Simulation summary

magnesium orthosilicate (Mg$_2$SiO$_4$) (No. 36), at 20 GPa
functional: DFT-HSE06
calculated minimum direct band gap: 7.813 eV
experimental value: Mg2SiO4 (forsterite, Pnma) at ambient pressure: band gap 7.8 eV

LaYS2 (P4/mmm)
functional: DFT-PBEsol
remark: without LO-TO splitting
ω$_{max}$(Γ): 306 1/cm

Ga$_4$Al$_3$N$_4$As$_3$ (No. 160)
functional: TASK
DOS within ~0.4 eV of E$_F$: 0.050 states/eV per atom

SrGaTaS$_5$ (No. 15)
functional: DFT-HSE06
calculated band gap: 0.86 eV

Cu2PS4 (I-42m)
functional: DFT-r2SCAN
formation enthalpy: -0.35 eV/atom

Au$_2$Cu$_2$SnIn (No. 107)
functional: DFT-r2SCAN
D$_{calc}$: 11.69 g cm⁻³
mean distance to the closest neighbouring atom: 2.690 angstrom
cell parameter a: 4.037 angstrom
lattice constant c: 13.16 angstrom
mean bond length between the In site and its 9 nearest neighbours: 2.875 angstrom

SrInGeH (No. 156)
functional: MACE-MPA-0 (machine-learned potential)
elastic modulus C$_{44}$: 30.17 GPa
Voigt-Reuss-Hill Poisson ratio ν$_{VRH}$: 0.252
longitudinal sound velocity v$_l$ (polycrystalline): 3.774 km s⁻¹
polycrystalline shear wave velocity: 2.172 km s⁻¹
elastic-constant Debye temperature T$_D$: 257.6 K

MgAg$_2$SiSe$_4$ (No. 121), under uniaxial strain of +3% in the [001] direction
functional: DFT-r2SCAN
lowest zone-center optical phonon frequency (negative if imaginary): 39.66 1/cm

BaSr$_2$Mg (No. 225)
functional: DFT-PBEsol
remark: doubtful
DOS within ~0.2 eV of E$_F$: 0.967 states/eV per atom
mean carrier speed at the Fermi energy: 3.078 10⁵ m/s

Ti$_2$VSi$_2$Ge (No. 65)
functional: DFT-HSE06
remark: doubtful: it includes the strain energy of another functional's geometry
formation enthalpy: -0.47 eV/atom

ordered ZnS$_{0.5}$Se$_{0.5}$ (No. 115), biaxially strained by +2.4% in the (001) plane, cell otherwise fixed
functional: DD-RSH-CAM
calculated minimum direct band gap: 3.211 eV

magnesium nitride (Mg$_3$N$_2$) (No. 167), at 16 GPa
functional: DFT-PBEsol
lowest zone-center optical phonon frequency (negative if imaginary): 236.6 1/cm
Tr(κ$_L$)/3 at 300 K: 22.87 W/m-K
κ$_{ph}$(300 K) perpendicular to the c axis: 22.35 W/m-K
c-axis phonon thermal conductivity κ$_{ph}$ at T = 300 K: 23.91 W/m-K
directionally averaged lattice thermal conductivity at 300 K without isotope scattering: 23.93 W/m-K

KRbLi2Cd2O4 (Cm)
functional: r2SCAN+D3(BJ)
remark: doubtful: it includes the strain energy of another functional's geometry
formation enthalpy: -1.48 eV/atom

MnTlAl$_2$ (No. 139)
functional: HISS
remark: not the ground state
lowest zone-center optical phonon frequency (negative if imaginary): 68.79 1/cm

zinc-blende beryllium sulphide (No. 216), at 1.5 GPa
functional: DFT-r2SCAN
mean atomic volume: 14.2 Å3/atom

MgBePb2P4 (I-4)
functional: HSEsol
calculated band gap: 0.80 eV

Cd3ZnS3Te (Pm)
functional: DFT-r2SCAN
mean atomic volume: 26.1 Å3/atom

CsMgTlF$_4$ (No. 107)
functional: evGW0@r2SCAN
calculated minimum direct band gap: 7.330 eV

Hf$_2$TiN (No. 194)
functional: DFT-PBEsol
lowest zone-center optical phonon frequency (negative if imaginary): 40.29 1/cm

layered LCO, uniaxial ε_[1$\bar{1}$00] = +3.6%, ε$_⊥$ = 0
functional: DFT-HSE06
calculated minimum direct band gap: 4.234 eV

BaAg$_2$Al (No. 166)
functional: DFT-r2SCAN
formation enthalpy: -0.26 eV/atom

K$_2$LiScI$_6$ (No. 87)
functional: DFT-PBEsol
static dielectric constant: 16.0

Mg$_5$ZnS$_3$Se$_3$ (No. 146)
functional: DFT-r2SCAN
formation enthalpy: -1.44 eV/atom

Li$_2$SrI$_4$ (No. 12)
functional: DFT-PBEsol
calculated band gap: 3.94 eV